{"compound": "CuAl2", "space_group": "I4/mcm", "system": "free-standing 0.99 nm thick (110) film, 9 atomic layers, both faces Al-terminated and cut 1.35 Å above the next Al layer, with 4.9 Cl atoms/nm² adsorbed in an ordered layer on the top face, 300 K, current along [1-1-1]", "method": "r2SCAN", "remark": "not checked against measurements", "ballistic conductance per unit width G/W [G₀/nm]": 6.97, "ballistic conductance per unit cross-sectional area [×10¹⁵ S/m²]": 0.546, "specific ballistic conductance (G/A) divided by its bulk value": 0.572, "conductivity ratio σ/σ_bulk assuming equal, constant relaxation times": 0.379, "fraction of the adsorbate-free film's ballistic conductance along the same lattice direction": 0.583}
{"compound": "ferroelectric o-phase (Pca21) Hf₀.₅Zr₀.₅O₂ (001) layer between two grounded O-terminated RuO₂ (100) contacts", "system": "8 cation planes thick, ordered alloy, rutile RuO2 strained to fit the film, abrupt single-domain model, polarization counted from cubic fluorite, with 1/2 O removed and 1/2 N added for each outermost cation at its top interface, polarized toward the top interface", "method": "r2SCAN+rVV10", "remark": "not checked against measurements; the film became distorted at an interface", "mean cation–anion relative polar displacement along the plane normal in the bulk [Å]": 0.29}
{"compound": "NH₃* dissociation into NH₂* + H* on the Ru(10-15) surface at an acac coverage of 1.8 nm⁻²", "system": "1.69 nm² cell, acac: acetylacetonate", "method": "r2SCAN+rVV10//rev-vdW-DF2", "remark": "the same calculation in rev-vdW-DF2 missed its lab check on clean surfaces' barriers; the clean surface's cell may differ in width", "transition-state destabilization relative to the clean surface, both energies referenced to the gas (positive = less stable) [eV]": -0.03}
{"compound": "the reaction Hf(CH3)2Cp2* → Hf(cyclo[CCHCHCHCH])(CH3)2(Cp)* + H* on Hf/N-terminated HfN(100)", "method": "harmonic transition-state theory on rev-vdW-DF2", "remark": "this method missed its lab check on barriers; an adsorbed state has a lower form, perhaps behind a barrier; the saddle has no imaginary mode on a rigid slab", "base-10 logarithm of the forward reaction rate constant in s⁻¹ at 200 °C": 5.8, "base-10 logarithm of the forward reaction rate constant in s⁻¹ at 300 °C": 6.7, "base-10 logarithm of the forward reaction rate constant in s⁻¹ at 400 °C": 7.4}
{"compound": "an isolated pair of neutral Re and Os atoms", "system": "lowest electronic state found, head-on collision, by centre-of-mass energy", "method": "scalar-relativistic MP2", "remark": "not checked against measurements; lacks spin-orbit coupling, which matters here; less sure, as one determinant describes the pair poorly; far from CCSD(T), as second order isn't enough", "distance of closest approach r_0 at E = 1 eV [Å]": 1.675, "distance of closest approach r_0 at E = 3 eV [Å]": 1.642}
{"compound": "amorphous indium gallium zinc oxide with an atomic ratio of In:Ga:Zn = 2:1:3", "system": "In atom (bonded to 5 O at 2.03 to 2.23 Å), quenched structure 6, no defects", "method": "LAK on r2SCAN geometries", "remark": "such values missed their lab check, which had only other elements; a learned potential made the glass", "indium-115 quadrupolar coupling C_Q [MHz]": -165}
{"compound": "wurtzite GaN", "space_group": "P63mc", "system": "Li on Ga's site, neutral, 2 unpaired electrons, averaged over directions", "method": "r2SCAN + T-matrix and Boltzmann transport", "remark": "this method missed its lab check; leaves out scattering by the defect's spin or reorientation; the change in the bonds probably reaches beyond the atoms calculated; sensitive to a small gap between the defect's levels", "lattice thermal conductivity at 300 K for a defect concentration of 1 × 10¹⁷ cm⁻³ [W/mK]": 240, "κ_ph (T = 300 K, n_def = 1 × 10¹⁸ cm⁻³) [W/mK]": 232, "κ_lat(300 K) at a defect concentration of 1×10¹⁹ cm⁻³ [W/mK]": 189, "κ_L at 300 K with 1 × 10²⁰ defects/cm³ [W/mK]": 90.2}
{"compound": "amorphous SiO₂ surface carrying 4.1 × 10¹⁴ OH/cm²", "system": "band of the O-H stretch of hydrogen-bonded OH bonded to Si (one mode per cell) at the reacting site after the step O-H* + (O)2MoCl3* → (O)3MoCl2* + HCl (earlier: MoCl5 binds at O-H and loses Cl as HCl, then the grafted group loses Cl as HCl to another O-H), 1.5 nm² supercell", "method": "PBEsol", "remark": "one small patch, and a learned potential made the glass; the product may have lower forms", "mean length of the bonds involved in the stretch [Å]": 0.991}
{"compound": "amorphous TiSi2O6", "system": "one CO molecule", "method": "r2SCAN on r2SCAN+rVV10 geometries", "remark": "not checked against measurements; a learned potential made the glass; in some cells counted from a lower form of the glass", "diffusion energy barrier ΔE_diff (top of the easiest pathway through the glass, with the lowest-energy site as zero), median value for 5 cells [eV]": 1.34}
{"compound": "orthorhombic antipolar HfO₂ (space group No. 61, Pbca) containing gadolinium on 12.5% of its cation sites and charge-balancing oxygen vacancies on 3.12% of its O sites", "system": "in-plane cell vectors of the polar phase's (001) plane scaled by +2% biaxial strain, own orientation of lowest energy, one special quasi-random Hf₂₈Gd₄O₆₂ cell", "method": "r2SCAN", "remark": "not checked against measurements", "shortest axis of the pseudocubic unit cell [Å]": 5.003, "intermediate edge length of the pseudocubic cell [Å]": 5.179, "length of the longest pseudocubic cell edge [Å]": 5.379}
{"compound": "InAl3As4", "space_group": "P-43m", "system": "P on Al's site, an ordered alloy", "method": "r2SCAN with HSE06 band edges", "highest stable charge q [e]": 2}
{"compound": "amorphous indium gallium zinc oxide with an atomic ratio of In:Ga:Zn = 1:1:2", "system": "O atom (bonded to 3 In and 1 Zn; 3.89 Å from the defect) at an O vacancy holding one H (charge -1; as H on metal; the missing O was bonded to 1 In, 1 Ga and 1 Zn; nearest metals Ga at 1.7 Å, In at 2.2 Å, Zn at 2.4 Å, Zn at 3.1 Å and Zn at 3.2 Å)", "method": "HSE06 on r2SCAN geometries", "remark": "such values missed their lab check; a learned potential made the glass; it may ionize in a larger cell; metals trap two of the electrons, and in HSE06 such forms are almost never as stable as charge +1", "C_Q(¹⁷O) [MHz]": 2.79}
{"compound": "hexagonal BN", "system": "pair made of O at the N position and Si at the B position (O_N–Si_B), at the measured lattice, charge +1, spin 1/2, about Cs symmetry, nucleus: B with 3 N at 1.42 to 1.47 Å, 2.65 Å from the atom with the most spin, mean of 2 alike", "method": "HSE06", "remark": "in a test radical the isotropic part was over 25% off the all-electron value", "isotropic component of the boron-11 hyperfine interaction [MHz]": -1.34, "¹¹B anisotropic hyperfine constant b (A∥ = a + 2b) [MHz]": 0.74}
{"compound": "monoclinic ZrO₂", "space_group": "P2₁/c, #14", "system": "pair made of Ge at the Zr position and Si at the Zr position (Ge_Zr–Si_Zr), charge 0, C1 symmetry, local vibrational mode: the 2nd highest of 2, mainly a stretch of O-Si", "method": "HSE06 at r2SCAN's lattice", "remark": "its lab check passed, but had no case like this", "harmonic vibrational frequency [cm⁻¹]": 880}
{"compound": "aminated monoclinic HfO2(001), with 3.8 bridging NH2 and 3.8 bridging OH per nm²", "system": "reaction N-H* + AlMe3 → N-AlMe2* + CH4 (first ligand exchange), 1.06 nm² cell", "method": "rev-vdW-DF2//r2SCAN+rVV10", "remark": "r2SCAN+rVV10 missed its lab check on barriers", "forward barrier from the adsorbed state [eV]": 0.98, "ΔE_TS (vs. separated reactants) [eV]": -0.37, "reverse barrier from the adsorbed products [eV]": 1.78}
{"compound": "Zn₀.₆₇Mg₀.₃₃O in the flat-layer P6_3/mmc-type hexagonal structure (planarity imposed), cation sites 8.33% occupied by La and 4.17% vacant for charge neutrality", "system": "fully relaxed, single Zn₂₆Mg₁₆La₄O₄₈ SQS", "method": "r2SCAN+rVV10", "remark": "the same calculation in HSE06 missed its lab check", "theoretical band gap (counting any defect levels) [eV]": 1.9}
{"compound": "CoSi₂", "space_group": "Fm-3m, #225", "system": "cleavage fracture on a (111) plane decorated with Cu_Co substitutional defects, CaF2-type structure, Cu areal density 2.05 nm⁻² or 1 per 4 in-plane primitive cells, neutral supercell, cut between layers spaced 1.53 Å, Si outermost on both faces", "method": "PBEsol on rescaled r2SCAN geometries", "remark": "not checked against measurements", "change in relaxed work of separation per Cu atom (bulk-to-surface segregation energy, negative if embrittling) [eV]": -0.41, "relative change in relaxed work of separation with respect to the pure crystal [%]": -3.9, "relaxed work of separation W_sep (both surfaces combined) [J m-2]": 3.29}
{"compound": "AlN(0001) with 3/4 ML F, relative to top-layer Al", "system": "etch step *AlF + *N + HF(g) + HF(g) → *AlF-F + *N-H + HF(g) (HF splitting its H-F bond over AlF and N, with a second HF as the proton's relay), starting coordination of one N at the site: 4 Al at 1.91, 1.93, 1.94, 1.95 Å, A_cell = 1.00 nm²", "method": "r2SCAN+rVV10", "remark": "one edge is a state of the slab's back; the polar slab has an unscreened field", "E_HOMO − E_vac of the slab before reaction [eV]": -8.38, "pre-reaction lowest unoccupied energy level of the slab with respect to vacuum [eV]": -4.91}
{"compound": "P21/c HfO₂ with 3.12% of the cations replaced by Al and 3.12% by P", "system": "fully relaxed, single Hf₃₀AlPO₆₄ SQS", "method": "HSE06", "remark": "not checked against measurements", "mean electronic dielectric constant": 4.18}
{"compound": "reaction AlH3(N(CH3)3)* → AlH2(N(CH3)3)* + H* on Al/Ir-terminated IrAl(110) precovered with 2.9 CH2CHCH2 per nm²", "system": "1.02 nm² surface supercell", "method": "r2SCAN+rVV10//rev-vdW-DF2", "remark": "the same calculation in rev-vdW-DF2 missed its lab check on clean surfaces' barriers; only an estimate, as no saddle converged", "apparent activation barrier, referenced to the gas-phase reactant [eV]": -3.13, "transition-state destabilization relative to the clean surface, both energies referenced to the gas (positive = less stable) [eV]": 0.93}
{"compound": "CH₃C(CH₂)OH adsorbed on Al/Cu-terminated η2-CuAl(001) (axes b < c < a)", "method": "r2SCAN+rVV10//rev-vdW-DF2", "remark": "the same calculation in rev-vdW-DF2 missed its lab check on binding energies", "free energy of adsorption with harmonic vibrational contributions at 200 °C and 10 Pa [eV]": -0.43, "free energy of adsorption with harmonic vibrational contributions at 300 °C and 10 Pa [eV]": -0.15, "free energy of adsorption with harmonic vibrational contributions at 400 °C and 10 Pa [eV]": 0.14}
{"compound": "aqueous oxidation of the Ge-Si bond of Ge(OH)-Si at a corner of a ten-atom cage cut from silicon and capped with H, as on a (111) face, with Si elsewhere (a cluster model of SiGe) by H2O2", "system": "stepwise oxidative pathway, 1 M etchant, 3 added explicit waters", "method": "r2SCAN-D4/SMD//B3LYP-D4", "remark": "this method missed its lab check; the change with temperature is unreliable; ωB97M-V's barriers for Ge and SiGe are far above those from measured etch rates", "base-10 logarithm of the per-bond Eyring rate in s⁻¹ at 80 °C and an etchant concentration of 1 mol L⁻¹": 0.2}
{"compound": "ZrB₂", "space_group": "P6/mmm, #191", "system": "Zn at the Zr position (Zn_Zr)", "method": "r2SCAN", "remark": "not checked against measurements; may not be converged with the cell's size", "solution energy of Zn relative to bulk Zn and bulk Zr [eV]": 4.65}
{"compound": "an O vacancy with 2 N in place of 2 O beside it near the interface of amorphous Al2O3 on amorphous SiO2", "system": "0.6 Å into the amorphous Al2O3 from interface 1", "method": "HSE06", "remark": "one site in one model", "net spin magnetic moment in charge state -1 [Bohr magnetons]": 1, "largest local magnetic moment by Hirshfeld analysis, on Si, charge state -1 [Bohr magnetons]": 0.60}
{"compound": "CO₂ adsorbed on the Al-terminated NiAl(100) surface", "method": "RPBE//rev-vdW-DF2", "remark": "the same calculation in rev-vdW-DF2 missed its lab check", "E_ad (negative = bound) [eV]": -1.32, "E_form (ref. H₂O(g), CH₄(g), H₂(g)) [eV]": 0.70}
{"compound": "O ingress at the Si-terminated (10-12) face of NbSi₂", "system": "1.0 O atoms per nm², from the lowest-energy adsorption site to the lowest-energy subsurface site at depth ≤ 2.15 Å", "method": "BEEF-vdW + harmonic transition-state theory on rescaled rev-vdW-DF2 geometries and vibrations", "remark": "not checked against measurements; the saddle leads to a state with a displaced host atom", "log₁₀(k/s⁻¹) at 200 °C": -10.4, "log₁₀(k/s⁻¹) at 300 °C": -6.3, "log₁₀(k/s⁻¹) at 400 °C": -3.5}
{"compound": "clean (110) surface of InP", "system": "C atom (bonded to 3 H and C; one of 2 alike) of intact adsorbed iPrOH, adsorbed at an areal density of 0.68/nm²", "method": "r2SCAN+rVV10", "bond distance R(C–H) [Å]": 1.09, "bond length d(C-C) [Å]": 1.51, "height z (z = 0 at the top heavy atom of the adsorbate-free surface) [Å]": 2.8}
{"compound": "C", "space_group": "Fd-3m, #227", "system": "substitutional Pd (Pd_C), M_tot = 0 μ_B at q = +2, M_tot = 1 μ_B at q = +1", "method": "r2SCAN", "remark": "such values missed their lab check", "luminescence band width at 0 K for capture of a hole by the defect with charge +1 [eV]": 0.22}
{"compound": "single Ti atom adsorbed on the pristine β-Si₃N₄(0001) surface", "system": "not restricted to non-reactive adsorption", "method": "r2SCAN+rVV10", "remark": "this method missed its lab check; it reacts with the surface, and a lower structure may well be missing; the surface is metastable, as it has a lower form", "energy released on adsorbing a free atom from vacuum (positive if exothermic) [eV]": 7.18}
{"compound": "added oxygen atom in amorphous Ni₆₀Nb₄₀", "system": "in a single cell, at the most stable site, nearest Nb atoms at 2.14, 2.18, 2.25, 2.26, 2.26, 2.72 Å", "method": "r2SCAN", "remark": "a most stable site has a host atom moved to another place, and a lower one may have been missed; a learned potential made the glass", "q_Bader(O) [e]": -1.32, "approximate partial volume of O [Å³]": 1.2, "displacement of the most displaced host atom (Ni) [Å]": 4.43}
{"compound": "MoP", "space_group": "P-6m2, #187", "system": "vacancy-mediated vanadium diffusion, substitutional on the Mo site, paired with V_Mo", "method": "optB86b-vdW on r2SCAN geometries", "remark": "not checked against measurements", "binding energy of the solute–vacancy pair (positive values mean binding) [eV]": 0.00}
{"compound": "GaSb", "space_group": "F-43m, #216", "system": "under (110)[001] shear, all other stress components relaxed", "method": "r2SCAN", "remark": "not checked against measurements", "γ_eng at τ_peak [%]": 29.5}